Calculated properties

Task: estimate the PBEsol ΔSCF on r2SCAN+rVV10 geometries result for a surface Zr atom (bonded to 7 O and H; 1.2 Å below the adsorbate-free surface's top heavy atom) beside intact adsorbed SiH2(NEt2)2 on hydroxylated (-111) face of monoclinic-phase ZrO2 bearing 4.5 bridging OH groups per square nanometer (adsorbed at an areal density of 0.75/nm²) (remark: its lab check passed, but had no case like this; its calibration, in a metal, may not carry over; a bond of the surface opens; less sure for a transition metal in a compound).
Answer: binding energy E_b of the zirconium 3d5/2 level with respect to the vacuum level of the surface without adsorbates (calibrated to one measured line) 185.99 eV